Computed values

ordered Mg₀.₂Hg₀.₈Se₀.₄Te₀.₆ [I4̄m2]
functional: r²SCAN
average volume per atom: 32.3 Å^3/atom

ordered In₀.₅Al₀.₂₅Ga₀.₂₅S [Cm], +1% biaxial strain in the (010) plane
functional: PET-OMat-S (machine-learned potential)
average volume per atom: 25.3 Å^3/atom

GaLi₃ [Fm3̄m], -2.4% biaxial strain in the (110) plane
functional: GGA-PBEsol
average volume per atom: 14.9 Å^3/atom

β-Al₃Y [R3̄m]
functional: mBEEF
average volume per atom: 19.3 Å^3/atom

SnAgPd₂ [Fm3̄m]
functional: r²SCAN+rVV10
average volume per atom: 16.5 Å^3/atom

MgCa₂Si₃ [R3̄m]
functional: r²SCAN
average volume per atom: 19.9 Å^3/atom

AuSn₃N [Pm3̄m]
functional: r²SCAN
average volume per atom: 20.6 Å^3/atom

AlPd₂Mg₂ [Immm], +1% uniaxial strain along [001]
functional: DFT-LDA
average volume per atom: 16.8 Å^3/atom

TiAgGa [Amm2]
functional: PET-OMat-S (machine-learned potential)
average volume per atom: 16.7 Å^3/atom

TaMo2CrO6 [R3]
functional: r²SCAN
remark: doubtful
average volume per atom: 10.7 Å^3/atom

Pb₅Si₂C [Cmm2]
functional: HSE
average volume per atom: 27.0 Å^3/atom

AlAgAu₂ [R3̄m]
functional: HSE
average volume per atom: 17.1 Å^3/atom